Computed values

Calculations on N on O's site in MgScGaO4 (space group Imma) (site 8i at 0.24 0.25 0.0, in the growth that favours it most) with r²SCAN with HSE06 band edges yield a formation energy in the +1 charge state with the Fermi level at the valence band maximum of 1.57 eV, a formation energy in the 0 charge state with the Fermi level at the valence band maximum of 2.92 eV and a formation energy in the -1 charge state with the Fermi level at the valence band maximum of 5.20 eV.

Calculations on substitutional F on the O site in Y3ScO6 (space group R-3) (Wyckoff position 18f (0.03, 0.21, 0.4)) with HSE yield a (+/0) donor level above the valence band of 5.54 eV, a donor ionization energy (+/0) of 0.65 eV, an acceptor ionization energy (0/-) of 5.75 eV and a (0/-) acceptor level below the conduction band of 0.43 eV.

With r²SCAN with HSE06 band edges, we obtain for interstitial Cl in beta-Ga2O3 (space group C2/m) a spectral width of the emission at T = 300 K (h⁺ capture, initial q = -1) of 0.65 eV.

With r²SCAN, we obtain for Er4Pt9Al24(010) (space group P-1) (terminated by PtAl over Al, Al, PtAl, 2 Al, Al, PtAl, Er, Al and PtAl2 and, on the other side, terminated by 2 Al over Al, PtAl, Er, Al, Pt and 2 Al) an average surface energy of 1.75 J/m2 and an average tensile surface stress (τ11 + τ22)/2 of 1.9 N/m.

With r²SCAN+rVV10 with HSE06 band edges, we obtain for substitutional Bi on the S site in 2H-MoS2 (at the allowed chemical potentials that minimize its formation energy) a formation energy in the +1 charge state with the Fermi level at the valence band maximum of 1.52 eV, a formation energy in the 0 charge state with the Fermi level at the valence band maximum of 1.26 eV and a formation energy in the -1 charge state with the Fermi level at the valence band maximum of 1.59 eV.

With r²SCAN, we obtain for TmNiGa4(112) (space group Cmcm) (terminated by Ga over Ni) a workfunction of 4.27 eV.

Calculations on substitutional F on the O site in leiteite (ZnAs2O4) (4e (0.5, 0.24, 0.69), under optimal growth conditions for forming this defect) with r²SCAN+rVV10 with HSE06 band edges yield a formation energy (EF = Eg/2) of 1.13 eV.

With r²SCAN, we obtain for a random alloy of YPd0.476Ni0.524Al (space group P-62m) an enthalpy of mixing of 0.2 meV/atom, an interaction parameter Ω of 0.003 eV per shared site, a ρ_calc of 5.77 g cm⁻³ and a V/V_Vegard − 1 of 0.1 %.